Formula  Space group  Functional  MoPt–WPt mixing energy (Pmma endmembers as reference) [meV atom⁻¹]
Mo3WPt4  Fmm2, no. 42  RPA@r²SCAN  4.114